Simulation summary

With scalar-relativistic LDA, we obtain for the Pd + Au system (two neutral atoms in free space) (pair energy minus the sum of the isolated-atom energies, lowest state found) (remark: not checked against measurements) an interaction energy (0.9 Å apart) of 444.5 eV, an interaction energy (1 Å apart) of 276.3 eV, an interaction energy (1.1 Å apart) of 176.0 eV, an interaction energy (1.2 Å apart) of 112.9 eV, an interaction energy (1.3 Å apart) of 72.36 eV and an interaction energy (1.4 Å apart) of 45.50 eV.
With r2SCAN with HSE06 band edges, we obtain for Cr on the Ga site in hexagonal gallium nitride (chemical potentials referenced to the elemental phases) (remark: not checked against measurements) a formation energy with Fermi level in mid gap of 0.53 eV and a most stable charge with Fermi level in mid gap of 1 e.
With B2GP-PLYP-D3(BJ)//ωB97X-D3(BJ), we obtain for the gas-phase dissociative ionization e⁻ + n-C3F7 → CF3CF2CF + F⁺ + 2 e⁻ (parent molecule: heptafluoropropyl radical) (remark: not checked against measurements) a thermochemical threshold energy at 0 K of 22.19 eV.
Calculations on wurtzite Al0.67Sc0.33N alloyed with Ca and Hf at 8.33% and 8.33% of the cation sites, respectively (zero stress, one Al24Sc16Hf4Ca4N48 special quasirandom structure (SQS)) with r2SCAN+rVV10 yield a density of 4.090 g/cm³, an effective polar phonon frequency (perpendicular to c) of 575 cm-1 and an effective polar phonon frequency (along c) of 421 cm-1.